Computed values

Crystal, Space group, System, Functional, Result
HgTl2PbBr4, C2/m, -, r²SCAN, a 13.86 angstrom; b-axis lattice constant 4.531 angstrom; lattice parameter c 9.454 angstrom; mass per unit volume 6.829 g cm⁻³; mean NN distance 3.132 angstrom; lattice parameter β (conventional cell) 111.5 °
Sc4BiS3, I4/mmm, uniaxial strain ∥ [110]: -2%, r²SCAN, a 5.459 angstrom; lattice parameter c 10.85 angstrom; mass per unit volume 4.983 g cm⁻³; mean NN distance 2.640 angstrom; smallest first-neighbour distance of bismuth 2.730 angstrom; largest Bi–ligand distance in the first coordination shell 2.913 angstrom
NbOBrI2, C2/m, -0.5% biaxial strain in the (010) plane, r2SCAN+D3(BJ), a 14.07 angstrom; b-axis lattice constant 3.850 angstrom; lattice parameter c 12.15 angstrom; mass per unit volume 5.048 g cm⁻³; mean NN distance 2.374 angstrom; smallest first-neighbour distance of niobium 1.929 angstrom
Ba2Ag4InSi3, P-4m2, -, r²SCAN, a 4.573 angstrom; lattice parameter c 11.02 angstrom; mass per unit volume 6.522 g cm⁻³; mean NN distance 2.822 angstrom